Formula & Space group & System & Method & Remark & ⁹¹Zr nuclear quadrupole coupling constant (NQCC) [MHz] & Spin density integrated over the atom's Voronoi cell [electrons] \\
\hline
HfZrO4 & Pc & F on O's site next to La on Zr's site, polar orthorhombic phase, Hf and Zr in alternate (001) planes, charge +1, spin 1/2, on the O site with 2 Hf and 1 Zr at a mean 2.11 Å, about C1 symmetry, nucleus: Zr with 7 O at 2.02 to 2.29 Å, 2.12 Å from the atom with the most spin & r²SCAN on HSE06 geometries & a lower, rearranged state exists & 41.3 & -0.012 \\
monoclinic ZrO2 & P21/c & Ca on Zr's site next to Si on Zr's site, charge -1, spin 1/2, about C1 symmetry, nucleus: Zr with 7 O at 2.03 to 2.24 Å, 2.22 Å from the atom with the most spin & r²SCAN on HSE06 geometries & this charge is never the stable one & 28.1 & -0.007 \\